DFT (r2SCAN) predicts that FeCo2Sn3 (#51) has a pressure dependence ∂νi/∂P of the highest-frequency vibration of 4.9 cm-1/GPa, a mode Grüneisen parameter of the highest-frequency phonon of 1.85, a lowest mode Grüneisen constant from 50 cm-1 upwards of 0.0 and a bulk modulus of 102 GPa.